First-principles data

PBEsol predicts that a neutral Hf-site vacancy (V_Hf) in AsHfPZr [No. 164] (32 atoms per supercell, pure elements as reference) has a formation enthalpy of 3.76 eV. PBEsol gives a neutral Se-site vacancy (V_Se) (site 1 of 4) in ordered CdS0.5Se0.5 [No. 160] (48 atoms per supercell, pure elements as reference) a formation enthalpy of 2.54 eV. PET-OMAD-S (machine-learned potential) predicts that a neutral S-site vacancy (V_S) (site 5 of 6) in S6SeSn4Te [No. 156] (36 atoms per supercell, pure elements as reference) (remark: doubtful: it includes the strain energy of another functional's geometry) has a formation enthalpy of 1.37 eV. PBEsol gives a neutral Mo-site vacancy (V_Mo) (site 2 of 4) in Mo15Ta [No. 221] (Ta-rich limit, 32-atom supercell) a formation enthalpy of 3.19 eV. MACE-MPA-0 (machine-learned potential) predicts that a neutral Sr-site vacancy (V_Sr) (5-fold site) in O6OsSr3 [No. 2] (30 atoms per supercell, pure elements as reference) (remark: doubtful: the cell, or its vacuum, may be too small for this result) has a formation enthalpy of 4.19 eV. optB86b-vdW predicts that a neutral Sc vacancy (site 2 of 2) in MgSc2TaN4 [P2/m] (32-atom cell, from the pure elements) (remark: doubtful: it includes the strain energy of another functional's geometry) has a formation enthalpy of 5.59 eV. LDA predicts that a neutral C vacancy (site 1 of 8) in TiSi7C8 [Cm] (32-atom cell, from the pure elements) (remark: doubtful: it includes the strain energy of another functional's geometry) has a formation enthalpy of 3.85 eV. HSE06 predicts that a neutral native In interstitial (In_i) in In7Rh4Y3 [No. 2] (28 atoms per supercell, pure elements as reference) (remark: doubtful: it includes the strain energy of another functional's geometry) has a formation enthalpy of 1.03 eV. PBEsol predicts that a neutral H-site vacancy (V_H) in AsHRb2Zn [No. 11] (30 atoms per supercell, pure elements as reference) has a formation enthalpy of 0.97 eV. LDA predicts that neutral antisite Te on the Zn sublattice (Te_Zn) (site 7 of 7) in S2Te5Zn7 [No. 160] (42 atoms per supercell, pure elements as reference) (remark: doubtful: it includes the strain energy of another functional's geometry) has a formation enthalpy of 1.62 eV. r2SCAN gives neutral antisite Pt on the Sc sublattice (Pt_Sc) in Pt2RhSc [No. 123] (32 atoms per supercell, pure elements as reference) a formation enthalpy of 3.98 eV. r2SCAN gives a neutral Sr-site vacancy (V_Sr) in InPd2SiSr [No. 129] (30 atoms per supercell, pure elements as reference) a formation enthalpy of 3.38 eV. r2SCAN gives neutral antisite Cr on the P sublattice (Cr_P) (9-fold site) in Cr6MgP4 [No. 187] (33 atoms per supercell, pure elements as reference) (remark: doubtful: it includes the strain energy of another functional's geometry) a formation enthalpy of 3.59 eV. LAK gives neutral antisite Ag on the Mg sublattice (Ag_Mg) in AgCsMgSe2 [No. 12] (30 atoms per supercell, pure elements as reference) (remark: doubtful: it includes the strain energy of another functional's geometry) a formation enthalpy of 3.15 eV. r2SCAN predicts that a neutral Au vacancy in Ba2AuO2I [R-3m] (24-atom cell, from the pure elements) has a formation enthalpy of 2.28 eV. HSE06 predicts that a neutral Ir-site vacancy (V_Ir) (site 3 of 4) in Ir9PtW2 [No. 123] (48 atoms per supercell, pure elements as reference) (remark: doubtful: it includes the strain energy of another functional's geometry) has a formation enthalpy of 3.41 eV. r2SCAN predicts that neutral antisite Ag on the La sublattice (Ag_La) (site 2 of 2) in AgLa5S8 [No. 82] (28 atoms per supercell, pure elements as reference) has a formation enthalpy of 7.09 eV. SCAN gives a neutral Bi-site vacancy (V_Bi) in BiSc2Te [No. 166] (28 atoms per supercell, pure elements as reference) (remark: doubtful: it includes the strain energy of another functional's geometry) a formation enthalpy of 3.11 eV. TPSS gives a neutral Te-on-Cd antisite (site 2 of 4) in Cd4Hg2S3Te3 [P1] (24-atom cell, from the pure elements) (remark: doubtful: it includes the strain energy of another functional's geometry) a formation enthalpy of 2.41 eV. LDA gives a neutral native Mg interstitial (Mg_i) in Al3CuGe2Mg3 [No. 157] (27 atoms per supercell, pure elements as reference) (remark: doubtful: it includes the strain energy of another functional's geometry) a formation enthalpy of 2.19 eV. r2SCAN predicts that a neutral Ru-site vacancy (V_Ru) (8-fold site) in AlCuMo2Ru4 [No. 166] (32 atoms per supercell, pure elements as reference) has a formation enthalpy of 1.90 eV. HSE06 predicts that a neutral H interstitial in LaCrP2O8 [P-3] (36-atom cell, from the pure elements) has a formation enthalpy of 1.31 eV. PBEsol gives a neutral Pd-site vacancy (V_Pd) (site 2 of 3) in palladium(III) oxide [No. 65] (Pd-rich limit, 30-atom supercell) a formation enthalpy of 3.17 eV. HSE06 gives a neutral In-site vacancy (V_In) (site 2 of 4) in In9Mg2Sn [No. 123] (24 atoms per supercell, pure elements as reference) (remark: doubtful: it includes the strain energy of another functional's geometry) a formation enthalpy of 0.41 eV.